Calculated properties

| Crystal | Symmetry | System | Method | Remark | Result | lab value |
|---|---|---|---|---|---|---|
| C4S6 | P21/c | - | evGW0@r2SCAN | - | calculated band gap 3.1 eV | - |
| wurtzite ZnS | P63mc | - | DD-RSH-CAM | - | calculated minimum direct band gap 4.017 eV | band gap 3.91 eV (2H, 2 K, gap at Gamma) |
| GaAl3P3Sb | Amm2 | - | SOGGA | - | calculated minimum direct band gap 0.349 eV | - |
| stannite-type copper cadmium tin sulfide | - | pressurized to 3 GPa | HSE06 | - | calculated minimum direct band gap 1.257 eV | Cu2CdSnS4 (tetragonal, I-42m) at ambient pressure: band gap 1.4 eV |
| MgYInCu | F-43m | - | LAK | - | E_form -0.3 eV/atom | - |
| BGaAlP3 | P3m1 | - | MACE-MPA-0 (machine-learned potential) | - | Hill shear modulus 38.01 GPa; E_VRH 100.2 GPa; single-crystal elastic constant C11 139.7 GPa; single-crystal elastic constant C12 69.56 GPa; single-crystal elastic constant C13 56.09 GPa; single-crystal elastic constant C33 183.7 GPa | - |
| Ca3CoC4 | C2/m | (100) in-plane biaxial strain of +0.5% | HSE06 | - | mean atomic volume 15 Å3/atom | - |
| MgZrRu4 | F-43m | constrained to the MgZrCo4 lattice | HSE06 | - | density of states within about 0.2 eV of the Fermi energy 0.561 states/eV per atom | - |
| TiMoCu | P4/nmm | - | r2SCAN | - | ρ × λ parallel to the c axis 16.00 10⁻¹⁶ Ω m² | - |
| MnIn | P4/mmm | - | LDA | - | calculated band gap 0.0 eV | - |
| merenskyite (palladium ditelluride) | - | - | LDA | - | density of states within about 0.4 eV of the Fermi energy 0.471 states/eV per atom | - |
| TiNi6In | P4/mmm | - | PBEsol | - | mean atomic volume 12 Å3/atom | - |
| RbBiSeTe | R3m | - | r2SCAN | - | calculated minimum direct band gap 1.648 eV | - |
| Cs2BaH4 | I4/mmm | - | OFR2 | - | mean atomic volume 29 Å3/atom | - |
| NiPt5Cu4Ga2 | C2/m | at 12 GPa | MACE-MPA-0 (machine-learned potential) | without LO-TO splitting | highest-frequency Γ mode without LO–TO splitting 258 cm⁻¹ | - |
| W2Si | I4/mcm | - | r2SCAN | - | density ρ 15.20 g/cc; mean nearest-neighbor separation 2.514 Å; a-axis length 5.945 Å; cell parameter along the c axis 4.892 Å; average W-site bond length (15 nearest neighbors) 2.911 Å | - |